Calculated properties

Within hybrid DFT (HSE06), nickel chromium oxide (NiCrO3) (space group R-3, rhombohedral) is found to have a computed band gap of 1.9 eV.